GaS [R-3m], start: r²SCAN, carriers: holes | G₀W₀@r²SCAN | hole mass by G0W0, in the lightest direction: 0.20 mₑ | hole mass by G0W0, in the heaviest direction: 2.32 mₑ | assured density-of-states mass of the holes by G0W0: 1.07 mₑ | complexity factor of the holes by G0W0: 3.0 | assured complexity factor of the holes by G0W0: 3.0